Calculated properties

At the r²SCAN level, Bi_Te (site 1 of 2) in BaIn₂Te₄ (space group No. 66) (1/16 substitution) shows a net μ_spin per cell of 1 μ_B and a largest local spin magnetic moment μ_spin of 0.399 μ_B.

According to WC, the (10-10) surface of BaTlSb (space group P63mc) (8.4 Å film) has a VBM depth below vacuum of 2.77 eV.

At the GGA-PBEsol level, Pb₃Sn₂STe₄ (space group No. 160) (remark: without LO-TO splitting) shows a highest phonon wavenumber at q = 0 (without LO–TO splitting) of 181 cm⁻¹.

At the GGA-PBEsol level, Au_Cu (site 3 of 4) in NiCu₃ (space group No. 166) (16.7% Au-doped) shows a DOS within ~0.4 eV of EF of 0.703 states/eV per atom.

At the r²SCAN level, MnIrCoGe (space group No. 216) shows a DOS within ~0.4 eV of EF of 0.254 states/eV per atom, a spin polarization ratio near the Fermi energy of 80.25 % and a largest local spin magnetic moment μ_spin of 3.495 μ_B.

At the HISS level, the (100) surface of CsCdAs (space group P4/nmm) (9.2 Å film) shows a calculated minimum direct energy gap of 1.123 eV.

According to HISS, Nb₄MoSi₃ (space group No. 15) has a DOS within ~0.4 eV of EF of 0.440 states/eV per atom.

According to r²SCAN, a (101̄0)-oriented InGa₃Al₂N₆ surface (space group No. 157) (t_film = 4.8 Å) has a calculated minimum direct energy gap of 1.739 eV.

According to r²SCAN, B substituting for C (site 4 of 6) in Ta4NbV3C8 (space group Pmm2) (1 in 16) has a substitution energy of 0.28 eV.

At the r2SCAN+D3(BJ) level, a two-dimensional (2D) nanosheet of Hf₃Ti₂Se₈Te₂ (space group No. 8) (number of layers: 2) shows a DOS within ~0.2 eV of EF of 0.206 states/eV per atom.

According to OFR2, a sheet of Lu2CAt2 (space group P-3m1) (1 layer) has a VBM depth below vacuum of 4.26 eV.

According to HSE, a neutral Sb vacancy (8-fold site) in Au7Sb3 (space group P-1) (30-atom cell) has a DOS within ~0.4 eV of EF of 0.314 states/eV per atom.

According to r2SCAN+D3(BJ), NiSeS (space group R-3m) (remark: doubtful) has a c lattice constant of 29.11 Å and a mean layer spacing of 9.702 Å.

According to HSE, Rb₆Na₂Au₄Bi₃Sb (space group No. 8) has a density of 5.915 g cm⁻³, a mean distance to the closest neighbouring atom of 3.158 Å, a lattice parameter a of 12.97 Å, a unit-cell parameter b of 13.50 Å, a c lattice constant of 8.023 Å and an interaxial angle β in the conventional cell of 123.1 degrees.

According to PET-MAD-S 1.6 (machine-learned potential), Ru₄Si₃Ge₃ (space group No. 21) has a volume of 14.6 Å³/atom.

At the r2SCAN+rVV10 level, Fe₃Pt₂Ni₇ (space group No. 123) shows a DOS within ~0.4 eV of EF of 0.607 states/eV per atom, a spin polarization ratio near the Fermi energy of -58.99 % and a largest local spin magnetic moment μ_spin of 3.348 μ_B.